Simulation summary

Crystal; System; Method; Remark; Result
Cl-terminated Si(100)-(2×1) (initially one Cl per dimer atom) with 6.8 Cl atoms per nm² replaced by F; recoil ejection of SiF from the surface, one run with SiF recoiling as a unit at an initial 8.553 eV along the outward normal, bound to the surface by 3 Si–Si bonds, its Si starting 1.51 Å below the uppermost atom, 1.18 nm² supercell at 0 K; r²SCAN molecular dynamics; -; "change in potential energy ΔU at t = 101.88 fs 6.49 eV; change in potential energy ΔU at t = 124.66 fs 6.69 eV"
clean (100) surface of tungsten; one impact of a neutral 15 eV He atom, θ = 0° from the surface normal, impact parameters b_1 = 1.45 Å and b_2 = 1.70 Å (both top-layer W), T_slab = 0 K, depth = 0 at the topmost host atom, negative above; r²SCAN molecular dynamics; one trajectory, not a mean; "change in potential energy ΔU at t = 0.5 fs 0.06 eV; change in potential energy ΔU at t = 2.9 fs 0.22 eV; change in potential energy ΔU at t = 5.4 fs 0.63 eV; change in potential energy ΔU at t = 7.9 fs 1.62 eV; change in potential energy ΔU at t = 10.5 fs 4.22 eV; change in potential energy ΔU at t = 13.5 fs 6.97 eV"